First-principles data

With r²SCAN, we obtain for NaLiPdZnO₄ [P2/m] a theoretical energy gap of 0.29 eV. Calculations on PrMo2Si2C [P4/mmm] with PBEsol+DMFT (remark: 4f levels left out) yield a theoretical energy gap of 0.00 eV. Calculations on Hg₄BeSTe₄ [Cm] with r2SCAN0 yield a theoretical energy gap of 0.74 eV. Calculations on a (001) film of Nb2Cu (about 9 Å thick) with PBEsol yield a theoretical energy gap of 0.00 eV.